Simulation summary

With r2SCAN+rVV10, we obtain for Rb2TcI6 [Fm-3m] a formation energy of -0.9 eV/atom. Calculations on BiPb$_{2}$Ba$_{2}$O$_{8}$ [C2/m] with r²SCAN yield a density of 7.22 g/cm³, an energy above competing phases of 62 meV/atom, a cohesive energy of 4.35 eV/atom and a states at Fermi level of 0.26 per eV per atom. With r2SCAN+U, we obtain for V2O3(OH) [Pm] a formation energy of -2.2 eV/atom. With r2SCAN+rVV10, we obtain for Sb$_{2}$OS$_{2}$ (antimony oxysulfide) [C2] a magnetic moment of 0.0 μB/atom. Calculations on TlCdI3 [Cmcm] with HSE06 yield a calculated band gap of 2.9 eV. With HSEsol, we obtain for SnBa$_{3}$Cs$_{2}$Cl$_{4}$ [Immm] a calculated least direct gap of 0.36 eV, a density of 3.99 g/cm³ and an energy above competing phases of 66 meV/atom. With r²SCAN, we obtain for Zr$_{2}$HfYN$_{4}$ [R3m] a bulk modulus of 242 GPa. Calculations on CrOF [Pnma] with r2SCAN+U fit to orders, mean field yield a mean-field Néel temperature by the fit to orders of 56 K. With r2SCAN+rVV10, we obtain for BaB2O4 [P21/c] a magnetic moment of 0.0 μB/atom. With r2SCAN+rVV10, we obtain for SnHgCs$_{2}$Po$_{4}$ [C2] a bulk modulus of 14 GPa. With PBE, we obtain for bcc chromium a magnetic moment of 0.0 μB/atom. With PBE, we obtain for MnNiCl$_{4}$ [P2/m] a volume of 25 Å³/atom.